Simulation summary

Task: estimate the PBEsol on HSE06 geometries result for Sc on Hf's site next to a vacancy of O in monoclinic HfO2 (P21/c) (charge 0, spin 1/2, on the O site with 3 Hf at a mean 2.08 Å, about C1 symmetry, nucleus: O with 3 Hf at 2.05 to 2.11 Å, 2.11 Å from the atom with the most spin) (remark: the sign means little, as η is near 1).
Answer: electric quadrupole interaction constant eQV_zz/h of O-17 -1.22 MHz

Q: What does r²SCAN on HSE06 geometries give for La on Zr's site next to Ti on Zr's site in monoclinic ZrO2 (P21/c) (charge 0, spin 1/2, about C1 symmetry, nucleus: O with 3 Zr at 2.06 to 2.14 Å, 2.68 Å from the atom with the most spin) (remark: a lower, rearranged state exists; the sign means little, as η is near 1)?
A: The electric quadrupole interaction constant eQV_zz/h of O-17 is -0.40 MHz.

Q: What does DD-PBE0 on HSE06 geometries give for Cl on O's site next to Si on Al's site in α-Al2O3 (R-3c) (charge +1, spin 1/2, about C1 symmetry, nucleus: O with 1 Si at 1.72 Å and 3 Al at 1.89 to 2.15 Å, 1.72 Å from the atom with the most spin) (remark: this charge is never the stable one; the sign means little, as η is near 1)?
A: The electric quadrupole interaction constant eQV_zz/h of O-17 is -3.06 MHz.